First-principles data

Crystal, Method, Remark, Thermochemical threshold energy at 0 K [eV]
gas-phase dissociative electron attachment e⁻ + BHMe2 → BHMe + CH3⁻, ωB97M-V//ωB97X-D3(BJ), not checked against measurements, 4.47
the gas-phase dissociative ionization e⁻ + AsO2H → AsO2⁺ + H + 2 e⁻, B2GP-PLYP-D3(BJ)//ωB97X-D3(BJ), not checked against measurements, 13.13
electron ionization of gaseous IrO2(OH) with neutral loss of IrO2 to leave OH⁺ and 2 free electrons, PBE0-D3(BJ)//ωB97X-D3(BJ), not checked against measurements, 16.50
gas-phase dissociative electron attachment e⁻ + AsHPh → AsPh + H⁻, B2GP-PLYP-D3(BJ)//ωB97X-D3(BJ), not checked against measurements, 2.30